First-principles data

formula  symmetry  case  functional  remark  result
monoclinic MgGa$_{2}$S$_{2}$Te$_{2}$  C2  -  DFT-HSE06  doubtful  directionally averaged hole effective mass (harmonic mean) 0.438 mₑ
cubic ScAgCd$_{2}$  Fm$\bar{3}$m  (111)-plane biaxial strain: +1.6%  DFT-r2SCAN  -  V/N 20.1 Å³/atom
monoclinic Ag$_{2}$HgGeS$_{3}$Te  Cm  (001) in-plane biaxial strain of +3%, no out-of-plane cell relaxation  DFT-r2SCAN  without LO-TO splitting  top zone-centre optical mode 335 1/cm
tetragonal WTi$_{2}$Pt  P4/mmm  -  DFT-PBEsol  -  crystal density 12.99 g/cm³; avg. NN distance r$_{NN}$ 2.702 angstrom; lattice parameter a 4.361 angstrom; c 3.191 angstrom; ⟨d⟩ from the Ti site to its 12 NNs 2.829 angstrom
cubic SrGa$_{2}$O$_{4}$  Fd$\bar{3}$m  -  DFT-PBEsol  -  directionally averaged hole effective mass (harmonic mean) 2.638 mₑ; polycrystalline shear modulus in the Voigt-Reuss-Hill approximation 27.13 GPa; Young's modulus (Voigt–Reuss–Hill average) 76.65 GPa; C11 156.0 GPa; C12 141.3 GPa
MgAg2TiSe4  I-4  +2.25% shear strain between [110] and [001]  DFT (LDA)  -  strain-induced change in total energy 0.511 meV atom⁻¹; τ$_{shear}$ 0.280 GPa
trigonal LiTlS  P3m1  -  N12  -  B$_{0}$ 14 GPa
TiPt2Ag  I4/mmm  -  DFT-PBEsol  -  heat of formation -0.64 eV atom⁻¹
monoclinic CsHS  P2$_{1}$/m  -  DFT-r2SCAN  -  V/N 31.2 Å³/atom
monoclinic La$_{4}$AsPBr$_{4}$  C2/m  -  r2SCAN+D3(BJ)  -  average distance from P to its 6 nearest neighbors 2.957 angstrom; average distance from As to its 6 nearest neighbors 3.002 angstrom
monoclinic Ag$_{2}$B$_{2}$TeS$_{2}$Se  C2  (001) in-plane biaxial strain of +3.6%, no out-of-plane cell relaxation  GLLB-SC  -  computed bandgap energy 2.06 eV
Ba2IrZnN  P4/mmm  +2% uniaxial strain along [110], other dimensions held  DFT-PBEsol  -  min. optical phonon freq. at Γ (imag. as negative) 24.75 1/cm
monoclinic Ba$_{3}$Hf$_{3}$Sb$_{5}$P  Cm  -  DFT-PBEsol  -  heat of formation -0.81 eV atom⁻¹
orthorhombic Cd$_{3}$Zn$_{2}$Se$_{2}$Te$_{3}$  Imm2  -  mBJ  -  computed bandgap energy 1.73 eV
tetragonal RuS$_{2}$  P4$_{2}$/mnm  -  GAM  without LO-TO splitting  top zone-centre optical mode 416 1/cm
triclinic GaZn$_{2}$SbSO$_{5}$  P1  -  r2SCAN+D3(BJ)  doubtful: it includes the strain energy of another functional's geometry  heat of formation -1.45 eV atom⁻¹
trigonal Mg$_{2}$MnHgTe$_{4}$  P3m1  -  DFT-r2SCAN  not the ground state; without LO-TO splitting  top zone-centre optical mode 269 1/cm
trigonal Pt$_{7}$Ni$_{2}$  P$\bar{3}$1m  under an applied pressure of 7.5 GPa  DFT-r2SCAN  -  min. optical phonon freq. at Γ (imag. as negative) 67.19 1/cm
monoclinic NiC$_{2}$N$_{2}$SeS  Cm  -  r2SCANh  -  computed bandgap energy 2.13 eV
Mg3ZnO4  C2/m  at 6 GPa  HSEsol  -  computed minimum direct energy gap 5.827 eV
ThSF2  Pmmn  -  DFT-PBEsol  -  heat of formation -3.36 eV atom⁻¹
rhombohedral LuAuTe2  R-3m  -  DFT-HSE06  -  computed bandgap energy 1.66 eV
RbCaSbBr6  P312  -  HISS+SOC  -  computed bandgap energy 3.83 eV
Ag2Cd2In2TeSe5  P1  -  DFT-HSE06  -  heat of formation -0.58 eV atom⁻¹
trigonal Al$_{3}$NP$_{2}$  P3m1  (0001) in-plane biaxial strain of -3%, no out-of-plane cell relaxation  DFT-r2SCAN  -  computed bandgap energy 0.47 eV
monoclinic Ag$_{4}$SiGeSeS$_{5}$  Cm  -  DFT (LDA)  doubtful: it includes the strain energy of another functional's geometry  E$_{mix}$ (ref. Ag$_{4}$SiGeSe$_{6}$ and Ag$_{4}$SiGeS$_{6}$, both Cm) -6.200 meV atom⁻¹
monoclinic ZnCd$_{2}$HgSe$_{4}$  Cm  -  DFT-PBEsol  -  polycrystalline shear modulus in the Voigt-Reuss-Hill approximation 16.75 GPa; Young's modulus (Voigt–Reuss–Hill average) 45.49 GPa; Γ-point frequency of the computational cell's topmost phonon branch 197.1 1/cm; E$_{mix}$ (ref. CdHgSe$_{2}$ and ZnCdSe$_{2}$, both Cm) 6.655 meV atom⁻¹; ν$_{VRH}$ 0.358; isotropic aggregate V$_{P}$ 3.477 km s⁻¹
orthorhombic Ga$_{2}$AlP$_{2}$N  Imm2  -  DFT-r2SCAN  -  V/N 16.6 Å³/atom
tetragonal CuIn$_{2}$AsSe$_{2}$  I$\bar{4}$m2  (001)-plane biaxial strain: -3%  BEEF-vdW  -  strain-induced change in total energy 9.794 meV atom⁻¹; average in-plane normal stress (+ tensile, − compressive) -1.932 GPa
orthorhombic Cd$_{4}$SSe$_{2}$Te  Cmmm  -  SevenNet-l3i5 (machine-learned potential)  without LO-TO splitting  top zone-centre optical mode 183 1/cm
Sc2AlN3  P-3m1  +1.6% biaxial strain in the (0001) plane  DFT-PBEsol  without LO-TO splitting  top zone-centre optical mode 681 1/cm
tetragonal BeCd$_{4}$Se$_{5}$  I$\bar{4}$  -  DFT-r2SCAN  -  lattice parameter a 9.342 angstrom; c 5.953 angstrom; crystal density 5.456 g/cm³; avg. NN distance r$_{NN}$ 2.451 angstrom